DFT results

HSE06 hybrid DFT predicts that substitutional germanium (Ge_Ga) near the interface in an amorphous Al2O3-on-InGa3Zn2O8 stack, both layers amorphous (at a depth of 0.6 Å in amorphous InGa3Zn2O8 from interface 1, 4-fold coordinated by O) (remark: one site in one model; this method missed its lab check) has an isotropic Ge-73 hyperfine coupling of the atom with the most spin (charge state 0) of -684.8 MHz.

HSE06 ΔSCF on r2SCAN+rVV10 geometries gives an N atom (in C2H6N; bonded to 2 C, and to Al of the surface) of reacted Sn(NMe2)4 (split into C4H12N2Sn (on Al and N), C2H6N (on Al and N) and C2H6N (on Al)) on bare, unpassivated (10-10) AlN (at a coverage of 0.59/nm²) (remark: not checked against measurements; other products may be lower) a core-level N 1s binding-energy shift (relative to N bonded to 2 C and Sn in gaseous Sn(NMe2)4) of -0.79 eV.

rev-vdW-DF2 predicts that the reaction SiH2F* → SiHF* + H* on Pt(111) (remark: the saddle is mainly another motion than the bond's breaking) has a Si-H distance in the transition state (breaking bond) of 1.50 Å, a magnitude of the transition state's imaginary frequency (rigid slab) of 43 cm-1, a net Bader charge on the adsorbate in the transition state of 0.57 e and a zero-point correction to the forward barrier of -0.01 eV.

ωB97M-V/SMD//B3LYP-D4 gives Ga-O bond cleavage by HF in aqueous solution in Ga(OH)2(H2O)-OSn(OH)3 (a cluster model for In, Ga, Zn or Sn oxides such as IGZO or ITO) (3 extra explicit H2O, [etchant] = 1 M, incoming ligand coordinates to the metal first) (remark: this method missed its lab check; includes the metal's uptake of water; the metal may hold too few waters; forms with a further bridge, which can be much lower, were left out) an electronic energy of the reactant complex relative to the separated reactants of -155.6 kJ/mol, an electronic energy of the first transition state relative to the separated reactants (Ga-F forms and 3 H transfers) of -121.8 kJ/mol, an electronic energy of the intermediate relative to the separated reactants (with the bond whole and a new group other than water on the metal) of -169.9 kJ/mol and an electronic energy of the product complex relative to the separated reactants of -139.0 kJ/mol.

r2SCAN+rVV10 gives an adsorbed F atom on an isolated MoS2 monolayer (2H polytype) with both in-plane lattice constants expanded by 2% (remark: such values missed their lab check) a transition level above valence band (+1/0) of 0.49 eV, a transition level below conduction band (+1/0) of 0.81 eV, a transition level relative to the vacuum level (+1/0) of -5.53 eV, a transition level above valence band (0/-1) of 1.02 eV, a transition level below conduction band (0/-1) of 0.27 eV and a transition level relative to the vacuum level (0/-1) of -4.99 eV.

GGA-PBEsol gives an interstitial Pt atom in zinc-blende AsGa in F-43m (uncharged) (remark: rough, as an atom is too loosely held to be harmonic) a stretching force constant between Pt and Ga (the 3 nearest Ga) of 4.7 eV/Å² and a stretching force constant between Pt and As (the 3 nearest As) of 4.2 eV/Å².

PBEsol on HSE06 geometries gives a Sc–Ca defect pair (Sc_Ga–Ca_Ga) in wurtzite GaN (charge 0, spin 1/2, about C1 symmetry, nucleus: Ga with 4 N at 1.92 to 1.99 Å, 1.99 Å from the atom with the most spin) a quadrupole coupling eQVzz/h of ⁶⁹Ga of 17.5 MHz and a net spin on the atom (in its Voronoi cell) of 0.000 electrons.

harmonic transition-state theory on rev-vdW-DF2 predicts that cleavage of Si2H6* to 2 SiH3* on Ni/Si-terminated NiSi(111) at 2.6 PF3 nm⁻² precoverage (supercell area of 1.16 nm²) (remark: this method missed its lab check on clean surfaces' barriers; the surface itself rearranges; the layer rearranges into a higher form than its reference, and a lower one may exist; any barrier to entering the layer is left out) has a log10 of the reaction probability per collision from the gas (300 °C, if the layer doesn't block it) of -6.6.

r2SCAN meta-GGA gives an additional Br atom in a-Ru50Ta50 (in one cell, at the highest saddle of the easiest endless path, with nearby atoms Ru 2.33, Ta 2.39, Ta 2.50, Ru 2.61, Ru 2.71, Ta 2.74, Ta 2.77, Ta 2.85 Å away) (remark: a learned potential made the glass) a Bader charge of Br of -0.83 e, a rough partial volume of Br of 19.2 Å³ and a largest displacement of a host atom (one of Ru) of 0.69 Å.

HISS predicts that an O vacancy near the interface of Al2O3 on In-terminated InP(001) (4.6 Å into the amorphous Al2O3 from interface 1, the upper cation-terminated (001) face of InP against Al2O3, at a site bonded to 3 Al, Fermi level at the VBM of InP, against O2 molecules) (remark: one site in one model; not checked against measurements) has a formation energy (charge 0) of 6.77 eV.

HSEsol gives a vacancy of Zn in ZnTe in F-43m (in its lowest form at each charge) (remark: not checked against measurements) a lowest principal value of the elastic dipole (positive if it expands the crystal) (charge -1, Fermi level at the valence band top) of -10.2 eV, a middle principal value of the elastic dipole (positive if it expands the crystal) (charge -1, Fermi level at the valence band top) of -4.5 eV and a highest principal value of the elastic dipole (positive if it expands the crystal) (charge -1, Fermi level at the valence band top) of -4.5 eV.

HSE06 hybrid DFT predicts that a C–B defect pair (C_i–B_C) in C in Fd-3m (energetically preferred configuration in each charge state) (remark: the spin is unsure) has a change in formation energy at a hydrostatic volume change of -1.5% (charge -1, Fermi level at the valence band top) of 551 meV, a change in formation energy at a hydrostatic volume change of +1.5% (charge -1, Fermi level at the valence band top) of -540 meV, a change in formation energy at -2% biaxial strain in the (001) plane in the most favourable orientation (charge -1, Fermi level at the valence band top) of 417 meV, a change in formation energy at +2% biaxial strain in the (001) plane in the most favourable orientation (charge -1, Fermi level at the valence band top) of -1912 meV, a change in formation energy at -1% strain under uniaxial stress along [110] in the most favourable orientation (charge -1, Fermi level at the valence band top) of 82 meV and a change in formation energy at +1% strain under uniaxial stress along [110] in the most favourable orientation (charge -1, Fermi level at the valence band top) of -487 meV.

r2SCAN with half a core hole predicts that an O atom (neighbours Ga at 1.82 Å (which has 4 O), Ga at 1.91 Å (4 O), Ga at 1.92 Å (4 O); 1.72 Å from the defect) at an O vacancy (charge +2; the missing O was bonded to 2 Ga and 1 Zn; nearest metals Ga at 1.8 Å, Zn at 2.3 Å, Ga at 2.4 Å, Ga at 3.1 Å and Ga at 3.1 Å) in amorphous gallium zinc oxide with an atomic Ga:Zn ratio of 2:1 (broadened by 1 eV, energy scale aligned to the experimental peak of ZnO) (remark: not checked against measurements; a learned potential made the glass) has a peak cross-section of the O K-edge absorption (the only peak) of 1.43 Mb.

RPBE predicts that a Sb adatom on bare ZrN(100) (remark: not checked against measurements; the program warned about an electronic state) has an adsorption energy from the free atom (negative if bound) of -2.616 eV.

PBEsol on r2SCAN geometries predicts that Au_i migration in N6Ta5 in P63/mcm (remark: not checked against measurements; may be a little too low, as the path may rely on the cell's periodic images) has a migration barrier (within the (001) plane) of 3.77 eV, a upper bound on the migration barrier (in all three dimensions) of 6.42 eV and a solution energy at the highest saddle (against bulk Au) of 9.82 eV.

r2SCAN+rVV10 gives the ligand transfer F* + HCl → Cl* + HF, which hands Cl to a top Hf atom (originally bonded to 6 F) on HfOF2 in the amorphous phase (1.39 nm² supercell) (remark: one site of one small amorphous model) a Cl-Hf distance at the transition state (a bond that the reaction forms) of 2.64 Å, a H-F distance at the transition state (a bond that the reaction forms) of 1.25 Å, a H-Cl distance at the transition state (a bond that the reaction breaks) of 1.47 Å, a F-Hf distance at the transition state (a bond that the reaction breaks) of 2.05 Å and a lower bound on the transition state's imaginary frequency of 330 cm-1.

rev-vdW-DF2 predicts that an ordered monolayer of the thiol C12H10S (R-SH → RS* + H*, R = biphenyl-4-yl, H* on a surface anion) on pristine (110) surface of rutile SnO2 (2.33 molecules per square nanometre, with 1 in the computational cell) (remark: this kind of calculation missed its lab check; sensitive to the slab's thickness; such changes were mostly too negative) has a change in work function on coating (the step in the vacuum level, with no band bending) of -1.58 eV.

PBEsol + harmonic transition-state theory on rescaled r2SCAN geometries and vibrations predicts that Cl_i migration in CTa2 in P-3m1 (Cl replacing C at rest, the C atom expelled, fastest in-plane direction of (001), under 1 bar of Cl2 gas, ideal dilute solution, no compound phase) (remark: not checked against measurements; the lowest interstitial has a host atom off its site, which may take a high barrier to reach; in the undisturbed crystal it would dissolve less, bind to vacancies more strongly and perhaps move faster; one saddle of the network is mostly a move of host atoms, with an assumed prefactor; one hop wasn't confirmed by a DFT saddle, so a barrier may be higher; reaching this path from the most stable site may cost more) has a log10 of the permeability in atoms/(m s) (100 °C) of -68.8, a log10 of the permeability in atoms/(m s) (400 °C) of -30.6 and a log10 of the permeability in atoms/(m s) (800 °C) of -12.8.

r2SCAN on r2SCAN+rVV10 geometries gives the reaction Zn-O + HCl → Zn-Cl + H-O of one molecule with one Zn-O bond in amorphous ZnSnO3 (at one 2.01 Å bond picked for a low transition state, with the attacked Zn bonded to 4 O, and the leaving O to 2 Sn and 1 Zn at angles of 98° and 132° to the bond) (remark: the same calculation in r2SCAN+rVV10 missed its lab check on reaction energies; a learned potential made the glass; other bonds change too; the search is unsure in glasses with a metal; the molecule falls apart with no barrier; includes a lasting rearrangement of the glass) a reaction energy (from the free gas and the empty glass, negative if favourable) of 0.34 eV.

r2SCAN meta-GGA gives a Ga atom (neighbours O at 1.82, 1.86, 1.87 and 1.91 Å; nearest metal In at 3.16 Å; 2.28 Å from the defect) at an O vacancy (charge +2; the missing O was bonded to 2 Ga and 1 Zn; nearest metals Zn at 2.0 Å, Ga at 2.3 Å, Ga at 2.6 Å, In at 3.0 Å and Ga at 3.7 Å) in amorphous indium gallium zinc oxide with an atomic ratio of In:Ga:Zn = 1:4:1 (remark: such values missed their lab check; a learned potential made the glass; includes a lasting rearrangement of the glass) a quadrupole coupling C_Q of ⁷¹Ga of 10.9 MHz and a field-gradient asymmetry η of 0.26.

PBEsol on HSE06 geometries predicts that a Ge dangling bond (backed by two Si and one Ge) (charge 0; spin moment 1 μB; 1.4 Å into the Si0.75Ge0.25 from the interface; nearest its centre are Ge at 0.0 Å, Si at 2.4 Å and Si at 2.4 Å) in a stack of SiO2 on the (001) surface of relaxed Si0.75Ge0.25 (remark: atoms' shifts narrowly missed their lab check; one small model of the interface; the alloy is an ordered stand-in) has an initial-state O 1s binding-energy shift caused by the defect (one atom 3.4 Å from the defect's centre) of 0.00 eV, an initial-state Si 2p binding-energy shift caused by the defect (one atom 3.4 Å from the defect's centre) of 0.05 eV, an initial-state Si 2p binding-energy shift caused by the defect (one atom 3.5 Å from the defect's centre) of 0.07 eV, an initial-state O 1s binding-energy shift caused by the defect (one atom 3.6 Å from the defect's centre) of -0.01 eV, an initial-state Si 2p binding-energy shift caused by the defect (one atom 3.7 Å from the defect's centre) of 0.00 eV and an initial-state Si 2p binding-energy shift caused by the defect (one atom 3.8 Å from the defect's centre) of 0.01 eV.

HSE06 hybrid DFT predicts that an N vacancy near the interface of SiO2 on GaN(1-100) (4.4 Å into the GaN from interface 1, at a site bonded to 4 Ga) (remark: one site in one model) has a net spin moment (charge state +1) of 0.00 μB and a shortest distance across the vacancy, Ga-Ga (charge state +1) of 3.22 Å.

HISS gives oxygen-vacancy–sulfur complex near the interface of an amorphous HfO2 film on amorphous InGaZnO4 (0.0 Å into the a-HfO2 from interface 1) (remark: one site in one model; one charge is only metastable; the glass itself may hold the carrier; includes a wider rearrangement of the stack; the same calculation in HSE06 missed its lab check) a transition level above valence band of amorphous InGaZnO4 (+4/+3) of 3.89 eV.

HSE06 on r2SCAN geometries gives an In atom (bonded to 5 O; to 6 O without the defect; 3.33 Å from the defect) at interstitial H (charge +1; as a hydroxyl; nearest metals In at 2.6 Å, Ga at 2.6 Å, In at 2.7 Å, In at 3.1 Å and In at 3.2 Å) in amorphous indium gallium zinc oxide with an atomic ratio of In:Ga:Zn = 2:1:3 (remark: such values missed their lab check, which had only other elements; a learned potential made the glass; includes a lasting rearrangement of the glass) a quadrupole coupling C_Q of ¹¹⁵In of -387 MHz.